Task: estimate the HSE06 hybrid DFT result for neutral gallium on the indium site in indium gallium aluminum antimonide InGaAlSb₃ in Cm (36-atom cell).
Answer: theoretical widest band gap in the vicinity of the Fermi level 1.001 eV and theoretical E_gap (HOMO-LUMO) 1.001 eV

Q: What does r2SCAN meta-GGA give for the Rb₂VF₂Br₄(1 0 0) surface in I4/mmm (11.2 Å film)?
A: The largest local magnetic moment (spin contribution) is 0.988 μB.

Q: What does N12 give for the (110) surface of Pb6S5 in C2/m (11.8 Å film)?
A: The theoretical band gap is 0.00 eV.

Task: estimate the r2SCAN meta-GGA result for a zinc atom occupying an indium lattice site in titanium vanadium indium carbide TiVInC in P3̄m1 (1 in 8).
Answer: electronic density of states near the Fermi level (within about 0.4 eV) 0.498 states/eV per atom